Computed values

r²SCAN+rVV10 predicts that Ba2Eu2ON2 (space group I4/mmm, #139) has a theoretical density of 7.04 g/cc, a decomposition energy (negative if stable) of 406 meV/atom, a cohesive energy per atom of 4.25 eV/atom and a Fermi-level density of states of 0.62 per eV per atom.

PBE predicts that LiLaPtSn (space group P6_3mc, #186) has an E_form of -0.79 eV/atom.

HSE06 gives LaPTe (space group P2_1/m, #11) a calculated band gap of 0.88 eV.

r2SCAN predicts that copper monosulfide (space group R-3m, #166) has an E_form of -0.28 eV/atom. In experiments on CuS (covellite, P63/mmc), the formation enthalpy is -53.1 kJ/mol (298.15 K).

r2SCAN predicts that zircon-type samarium vanadate has an E_form of -3.29 eV/atom.

r2SCAN predicts that Eu2H2(BH4)Cl (space group Cm, #8) has an E_form of -0.86 eV/atom.

PBE gives NiSnS (space group P2_13, #198) an average volume per atom of 17.3 Å³/atom.

r2SCAN predicts that Li2BaP2 (space group I4/mmm, #139) has a theoretical density of 3.54 g/cc, a decomposition energy (negative if stable) of -22 meV/atom and a cohesive energy per atom of 3.39 eV/atom.

r²SCAN+rVV10 gives KLaThTe4 (space group I2_12_12_1, #24) a theoretical density of 6.69 g/cc, a decomposition energy (negative if stable) of 31 meV/atom and a cohesive energy per atom of 4.67 eV/atom.

r2SCAN gives NiFeVO5 (space group C2/c, #15) a max. atomic moment of 3.80 μB, a μ_0M_s of 0.00 T and a magnetic energy difference ΔE = E_other − EFM (lowest-energy other order) of -121.7 meV per magnetic atom.

HSE06 gives KPtBi (space group P63/mmc) (no spin) an E_form of -0.23 eV/atom.

PBEsol predicts that cubic zinc sulphide has an E_form of -0.82 eV/atom. Experimentally, it has a formation enthalpy of -205.98 kJ/mol (298 K, more stable of two crystalline forms).

r2SCAN gives EuYbPCl (space group R-3m, #166) an average volume per atom of 25.2 Å³/atom.

r2SCAN gives SrRu2B2 (space group Fddd, #70) a theoretical density of 6.82 g/cc, a cohesive energy per atom of 5.70 eV/atom and a Fermi-level density of states of 0.45 per eV per atom.

an optimally tuned hybrid (PBE-based) predicts that tuite (TCP) has a calculated Eg^dir − Eg (optimally tuned hybrid) of 0.00 eV, a tuned short-range Hartree–Fock exchange fraction of 34.1 % and a spread of the WF selected for tuning of 2.07 Å².

r²SCAN+rVV10 gives Cs2LiSbBr6 (space group Fm-3m, #225) a theoretical density of 4.38 g/cc, a decomposition energy (negative if stable) of 8 meV/atom and a cohesive energy per atom of 2.98 eV/atom.

r2SCAN gives NaRhGeO4 (space group Pnma, #62) an average volume per atom of 10.1 Å³/atom.

a study of an altermagnet's splitting in HSE06 (with r²SCAN+rVV10's k-mesh correction) predicts that manganese germanium diphosphide (space group I-42d, #122) (remark: from a coarse k-mesh) has a HSE06 mean altermagnetic band splitting of 0.049 eV.

PBE gives LaCo4Si4 (space group I4/m, #87) a theoretical density of 6.24 g/cc, a cohesive energy per atom of 5.33 eV/atom and a Fermi-level density of states of 0.57 per eV per atom.

r2SCAN gives TlHgF2 (space group I4/mmm, #139) an E_form of -1.60 eV/atom.

r2SCAN predicts that LaWRu4Ge3 (space group I4mm, #107) has a modulus of rigidity of 88.1 GPa and a Young's modulus E of 226 GPa.

r2SCAN gives ScZnGa (space group Pnma, #62) (remark: the magnetic order is undecided) a max. atomic moment of 0.11 μB, a μ_0M_s of 0.04 T, a magnitude of the spin polarisation of the Fermi-level density of states of 17 % and a magnetic energy difference ΔE = E_other − EFM (lowest-energy other order) of 3 meV per magnetic atom.

r²SCANh predicts that lanthanum tantalate (space group Cmc2_1, #36) has a calculated band gap of 4.77 eV.

r²SCAN+D4 predicts that SOCl2·H2O (space group P2_1, #4) (species: H2O) has a negative of the reaction energy for H2O uptake of 0.92 eV per molecule and a H2O mass uptake (step 1) of 18.4 %.